First-principles data

compound & symmetry & case & functional & remark & result \\
\hline
TiSnSSe3 & - & sheet, +3% uniaxial strain along a shortest lattice vector, other dimensions held & DFT-LDA & - & vacuum work function 6.0 eV \\
Mn6NiGe4 & R-3m & - & GGA-PBE & - & formation energy 0.0 eV/atom \\
In2GaAsSb2 & Imm2 & - & r²SCAN & - & softest optical mode frequency at q = 0 (negative if unstable) 42.90 cm^-1 \\
BiSbTe3 & Cm & Cm order with 56% unlike pairs & PET-OMat-S+D3(BJ) (machine-learned potential) & - & ΔE relative to the Cm ordered structure (41% unlike pairs) 0.937 meV per atom \\
SnSiO4 & Pnc2 & +3.38% shear strain between [001] and [010] & r²SCAN & - & theoretical VBM–CBM gap 2.8 eV \\
SnSi3C4 & Amm2 & +1.5% uniaxial strain along [001] & revPBE & - & strain energy Es 2.097 meV per atom; σ (uniaxial, tension positive) 3.834 GPa \\
NaLaTi2O6 & I-42m & at 8 GPa & GGA-PBEsol & doubtful & directionally averaged hole effective mass (harmonic mean) 2.059 m_0 \\
HfGeSiN4 & Cm & +2.4% biaxial strain in the (001) plane, other dimensions held & PET-OMAD-S+D3(BJ) (machine-learned potential) & - & strain energy Es 20.25 meV per atom; ⟨σ∥⟩ (tension positive) 12.21 GPa \\